Compound	Space group	Case	Theory	Remark	Result
a-In-Zn-O (cation ratio In:Zn = 5:1)	-	O atom (bonded to 3 In; 2.17 Å from the defect) at interstitial H (charge +1; as a hydroxyl; nearest metals Zn at 2.4 Å, In at 2.7 Å, In at 2.8 Å, In at 3.0 Å and In at 3.5 Å)	r²SCAN	not checked against measurements; a learned potential made the glass; without the cell's charged background, about 0.2 eV higher per unit of positive charge; with the core hole its sign may differ	ΔE<sub>B</sub>(O 1s, initial state) with respect to the pristine-film O average 0.06 eV; initial-state O 1s core-level binding energy shift relative to the same atom in the defect-free structure 0.52 eV
cubic Sc2O3	Ia-3	Ba on Sc's site, on the 8a site with 6 O neighbours at a mean 2.12 Å, with the pure elements as reservoirs	HSE06	a hybrid suits this metal reservoir poorly; not checked against measurements	formation energy with the Fermi level at midgap 5.53 eV; ground-state defect charge for E<sub>F</sub> − E<sub>V</sub> = E<sub>g</sub>/2 -1 e; charge-state +1 formation energy (E<sub>F</sub> at the VB maximum) 6.00 eV; charge-state -1 formation energy (E<sub>F</sub> at the VB maximum) 8.39 eV
gas-phase protolysis InCp + PH<sub>3</sub> → In(PH<sub>2</sub>) + CpH	-	-	transition-state theory with Eckart tunneling on PBE0-D3(BJ)//ωB97X-D3(BJ)	the same calculation in ωB97M-V missed its lab check on rates	log₁₀ of the second-order rate constant (cm³ molecule⁻¹ s⁻¹) in the infinite-pressure limit at 100 °C -27.6; log₁₀ of the second-order rate constant (cm³ molecule⁻¹ s⁻¹) in the infinite-pressure limit at 200 °C -24.5; log₁₀ of the second-order rate constant (cm³ molecule⁻¹ s⁻¹) in the infinite-pressure limit at 300 °C -22.4; log₁₀ of the second-order rate constant (cm³ molecule⁻¹ s⁻¹) in the infinite-pressure limit at 400 °C -20.9
gaseous MnO2	-	name: manganese dioxide	binary-encounter-Bethe (BEB) theory on Hartree-Fock orbitals with an ωB97M-V threshold	not checked against measurements; its ionization threshold is unsure	Maxwellian-averaged ionization rate coefficient at an electron temperature of 2 eV 9.5e-17 m³/s; Maxwellian-averaged ionization rate coefficient at an electron temperature of 3 eV 8.1e-16 m³/s; Maxwellian-averaged ionization rate coefficient at an electron temperature of 5 eV 5.6e-15 m³/s; Maxwellian-averaged ionization rate coefficient at an electron temperature of 10 eV 3.2e-14 m³/s